Q: What does PBE0-D3(BJ) give for gaseous PbEt2?
A: The Pb-C distance (centre to ligand) is 2.288 Å, the intrinsic atomic orbital charge on the central Pb is 0.58 e and the Bader charge on the central Pb is 0.75 e.